Simulation summary

[r2SCAN+rVV10] vacuum-separated HfO₂ (001) slab containing 6 cation layers and constructed from the monoclinic structure (space group P21/c), 2 F in place of one O, substitution density 2 per 26 Å² on each surface (remark: not checked against measurements): layer-resolved ECoN averaged over both slab faces, cation layer 1 from the surface = 6.5, layer-resolved ECoN averaged over both slab faces, cation layer 2 from the surface = 6.8, layer-resolved ECoN averaged over both slab faces, cation layer 3 from the surface = 6.8
[r2SCAN+rVV10] a free-standing (010) film of 6 cation layers cut from polar orthorhombic (Pca21) Hf0.5Zr0.5O2, polar axis c, Hf and Zr in alternate planes, with 2 × (O added as a peroxide) on each face per 27 Å² cell (remark: not checked against measurements): layer-resolved ECoN averaged over both slab faces, cation layer 1 from the surface = 6.5, layer-resolved ECoN averaged over both slab faces, cation layer 2 from the surface = 6.7, layer-resolved ECoN averaged over both slab faces, cation layer 3 from the surface = 6.8
[r2SCAN+rVV10] a free-standing (112) film of 8 cation layers cut from tetragonal (P42/nmc) ZrO2, indexed on a 3.6 × 3.6 × 5.2 Å cell, with 3 × (O replaced by NH) on each face per 37 Å² cell (remark: not checked against measurements): layer-resolved ECoN averaged over both slab faces, cation layer 1 from the surface = 5.4, layer-resolved ECoN averaged over both slab faces, cation layer 2 from the surface = 6.2, layer-resolved ECoN averaged over both slab faces, cation layer 3 from the surface = 6.8, layer-resolved ECoN averaged over both slab faces, cation layer 4 from the surface = 6.5